DFT results

Y₃Pd₄Al₂ (space group C2/m, no. 12) / r2SCAN meta-GGA / interband ε_2 at 0.5 eV: 102 / interband ε_2 at 0.75 eV: 55 / interband ε_2 at 1 eV: 29 / interband ε_2 at 1.25 eV: 22 / interband ε_2 at 1.5 eV: 17 / interband ε_2 at 2 eV: 10
Au₃Sb (space group Cmcm, no. 63) / r2SCAN meta-GGA / antimony electric field gradient (V_zz): 8.81 ×10²¹ V/m² / EFG asymmetry parameter η at the Sb site: 0.06 / absolute value of eQV_zz/h at the antimony nucleus: 116 MHz / highest nuclear quadrupole resonance frequency of antimony: 34.7 MHz
TaMo₃ (space group P4/nmm, no. 129) / r2SCAN meta-GGA / color coordinate L*: 81 / redness (a*): 1 / b* coordinate in CIELAB colour space: 2 / chroma in the CIE L*a*b* colour space: 2
UCrP (space group P21/m) / r2SCAN meta-GGA / average QTAIM charge of U: 0.86 e / average QTAIM charge of Cr: 0.63 e / average QTAIM charge of P: -1.49 e
C₈H₇O₂RbTe (space group P2₁/c, no. 14) / r2SCAN+rVV10 / K/G: 2.11 / speed of sound (longitudinal): 2.97 km/s / shear wave velocity: 1.60 km/s / average speed of sound: 1.79 km/s / θ_D: 229 K / amorphous limit of the lattice thermal conductivity: 0.63 W/m·K
HfRhSi₂ (space group Cmcm, no. 63) / r2SCAN meta-GGA / mean ε2 over 800–2500 nm (interband only, no Drude term): 32
SrHgGeS₄ (space group Ama2, no. 40) / r2SCAN+rVV10 / E_f: -1.01 eV per atom
K₃NaU₂Te₆ (space group C2/m, no. 12) / r2SCAN+rVV10 / volume: 36.0 Å³/atom